At the ωB97M-V//ωB97X-D3(BJ) level, gaseous Sn(SiH3)⁻ (anion of: (silyl)tin) shows a spin multiplicity of the ground state of 3.

At the harmonic transition-state theory on optB88-vdW//rev-vdW-DF2 level, the reaction Ta(HCl)(NH2)* → Ta(NH2)* + HCl* on N-terminated ε-TaN(10-11) (remark: the same calculation in rev-vdW-DF2 missed its lab check on barriers; freeing the products takes more than this barrier; the barrier may be far too high, as the path may not begin at the reactant's lowest pose; a reactant or product has no intact minimum; further bonds break past the saddle) shows a log10 k_fwd (s⁻¹) at 200 °C of 9.4, a log10 k_fwd (s⁻¹) at 300 °C of 9.8 and a log10 k_fwd (s⁻¹) at 400 °C of 10.1.

According to r2SCAN on HSE06 geometries, the oxygen self-interstitial adjacent to the oxygen self-interstitial in ordered Hf0.5Zr0.5O2 (space group Pc, monoclinic) (polar orthorhombic phase, Hf and Zr in alternate (001) planes, charge +1, spin 1/2, about C1 symmetry, nucleus: Zr with 7 O at 2.04 to 2.25 Å, 2.18 Å from the atom with the most spin) (remark: this charge is never the stable one; the isotropic part lacks core polarization; in a test radical the isotropic part was over 25% off the all-electron value) has an anisotropic component (A∥ − A_iso)/2 of the ⁹¹Zr hyperfine tensor of -0.56 MHz.

At the optB88-vdW//rev-vdW-DF2 level, the reaction Ru(chd)(CO)* → Ru(chd)* + CO* on Ru(10-11) (chd: 1,3-cyclohexadiene) (remark: this method puts whole depositions too far uphill) shows a reaction energy E_rxn, non-interacting separate adsorbates of 0.01 eV.